the dissociation of adsorbed cyclo[CH(SiH$_{2}$)CHCHCHCH] into adsorbed Cp and SiH$_{2}$ on the Si-terminated (10$\bar{1}$1) surface of hexagonal MoSi$_{2}$ was studied in optB88-vdW//rev-vdW-DF2 (remark: not checked against measurements), where its energy change of the surface reaction, each species adsorbed on its own equals 0.32 eV.